First-principles data

Q: What does LAK on r2SCAN geometries give for Ta-doped β-Ga₂O₃ (C2/m, 2.5% of Ga sites substituted, 9.5×10²⁰ cm⁻³) (ordered array of neutral impurities, 6 nearest-neighbor O, pure host's r2SCAN lattice, local symmetry C_s, spin-orbit coupling neglected) (remark: not checked against measurements)?
A: The root-mean-square matrix element for electron scattering by dopants, multiplied by the cell volume, at wavevector transfer 0.67 Å⁻¹ and 1.19 eV from the band edge is 15 eV Å³.

Q: What does LAK on r2SCAN geometries give for anatase TiO₂ (I41/amd) doped with Sb on 1.56% of the Ti sites (4.6×10²⁰ cm⁻³) (non-SOC calculation, ordered array of neutral impurities, host at its undoped r2SCAN lattice constants) (remark: not checked against measurements)?
A: The root-mean-square matrix element for electron scattering by dopants, multiplied by the cell volume, at wavevector transfer 0.66 Å⁻¹ and 0.12 eV from the band edge is 36 eV Å³.

Q: What does TASK on r2SCAN geometries give for silicon-doped Zn₂SnO₄ (P₄₁₂₂) with Si substituting on 3.12% of Zn sites (7.7×10²⁰ cm⁻³) (periodic neutral impurity centers of point group 2, first coordination shell of 4 O, pristine r2SCAN lattice vectors, non-SOC calculation) (remark: not checked against measurements; another form is close in energy, and other methods may prefer it)?
A: The root-mean-square matrix element for electron scattering by dopants, multiplied by the cell volume, at wavevector transfer 0.63 Å⁻¹ and 1.11 eV from the band edge is 100 eV Å³.

Q: What does HSE06 on r2SCAN geometries give for GaAlAs₂:Te (P-4m2, 6.25% of As sites, [Te] = 1.4×10²¹ cm⁻³) (ordered alloy phase, periodic dopants in the neutral charge state, undoped r2SCAN lattice vectors, spin-orbit effects omitted) (remark: not checked against measurements)?
A: The root-mean-square matrix element for electron scattering by dopants, multiplied by the cell volume, at wavevector transfer 1.11 Å⁻¹ and 0.00 eV from the band edge is 13 eV Å³.

Task: estimate the DFT (r2SCAN) result for MgZnO2 (Pmc21) with Nb on 6.25% of the Zn sites (1.3×10²¹ cm⁻³) (ordered alloy, periodic array of neutral dopants, at the undoped r2SCAN lattice, no spin-orbit coupling) (remark: not checked against measurements).
Answer: root-mean-square matrix element for electron scattering by dopants, multiplied by the cell volume, at wavevector transfer 0.74 Å⁻¹ and 1.26 eV from the band edge 39 eV Å³

Q: What does TASK on r2SCAN geometries give for heavily carbon-doped InN (P63mc, 6.25% of the indium replaced, 2.0×10²¹ dopant atoms/cm³) (neutral dopant superlattice, lattice fixed at the undoped r2SCAN value, C_s site, without SOC) (remark: not checked against measurements; the host is distorted throughout the cell)?
A: The root-mean-square matrix element for electron scattering by dopants, multiplied by the cell volume, at wavevector transfer 0.55 Å⁻¹ and 1.44 eV from the band edge is 61 eV Å³.

Q: What does TASK on r2SCAN geometries give for Mn-doped In₂O₃ (Ia-3, 9.5×10²⁰ cm⁻³, 3.12% of In sites substituted) (periodic neutral impurity centers of point group 2, first coordination shell of 6 O, pristine r2SCAN lattice vectors, non-SOC calculation) (remark: not checked against measurements; another form is close in energy, and other methods may prefer it)?
A: The root-mean-square matrix element for electron scattering by dopants, multiplied by the cell volume, at wavevector transfer 0.62 Å⁻¹ and 1.21 eV from the band edge is 51 eV Å³.

Q: What does DFT (r2SCAN) give for V-doped 3C-SiC (F-43m) with 6.25% of the Si sites substituted (3.0×10²¹ cm⁻³) (neutral impurities periodically arranged on sites of -42m symmetry, undoped crystal's r2SCAN cell dimensions, no spin-orbit interaction) (remark: not checked against measurements; another form is close in energy, and other methods may prefer it)?
A: The root-mean-square matrix element for electron scattering by dopants, multiplied by the cell volume, at wavevector transfer 1.44 Å⁻¹ and 0.00 eV from the band edge is 4 eV Å³.

Q: What does DFT (r2SCAN) give for rutile GeO₂ (P42/mnm) with Ce at 6.25% of the Ge positions and a dopant density of 2.2 × 10²¹ /cm³ (periodic neutral doping, host r2SCAN lattice, site symmetry 2/m 2/m 2/m, without spin-orbit coupling) (remark: not checked against measurements; another form is close in energy, and other methods may prefer it)?
A: The root-mean-square matrix element for electron scattering by dopants, multiplied by the cell volume, at wavevector transfer 0.90 Å⁻¹ and 1.89 eV from the band edge is 3 eV Å³.

Task: estimate the HSE06 on r2SCAN geometries result for GaSb (F-43m) with S on 6.25% of the Sb sites (1.1×10²¹ cm⁻³) (periodic array of neutral dopants, at the undoped r2SCAN+rVV10 lattice, no spin-orbit coupling) (remark: not checked against measurements).
Answer: root-mean-square matrix element for electron scattering by dopants, multiplied by the cell volume, at wavevector transfer 1.03 Å⁻¹ and 0.17 eV from the band edge 100 eV Å³

Q: What does DFT (r2SCAN) give for α-Ga₂O₃ (R-3c) with a 3.12% Sn fraction on the Ga sublattice (1.3×10²¹ cm⁻³) (non-SOC calculation, ordered array of neutral impurities, host at its undoped r2SCAN lattice constants) (remark: not checked against measurements)?
A: The root-mean-square matrix element for electron scattering by dopants, multiplied by the cell volume, at wavevector transfer 0.70 Å⁻¹ and 1.31 eV from the band edge is 79 eV Å³.

Task: estimate the LAK on r2SCAN geometries result for I-doped ZnSe (F-43m, 3.4×10²⁰ cm⁻³, 1.56% of Se sites substituted) (non-SOC calculation, ordered array of neutral impurities, host at its undoped r2SCAN lattice constants) (remark: not checked against measurements).
Answer: root-mean-square matrix element for electron scattering by dopants, multiplied by the cell volume, at wavevector transfer 0.48 Å⁻¹ and 0.94 eV from the band edge 35 eV Å³